Computed values

Compound  Case  Method  Remark  Relative enthalpy ΔH at 298 K (isolated reactants taken as zero) [kJ/mol]
reactant complex of the gas-phase protolysis Sc(Me-amd)Cp2 + N2H4 → Sc(Me-amd)(NH2NH)Cp + CpH  singlet; Me-amd: N,N'-dimethylacetamidinate  ωB97M-V//ωB97X-D3(BJ)  not checked against measurements  -40.9
complex of SiH$_{2}$ICH$_{2}$CH$_{3}$ with Al(C$_{2}$H$_{5}$)$_{2}$I formed when SiH$_{2}$I$_{2}$ and Al(C$_{2}$H$_{5}$)$_{3}$ exchange ligands in the gas phase  singlet  r²SCAN-D4//ωB97X-D3(BJ)  not checked against measurements  -142.7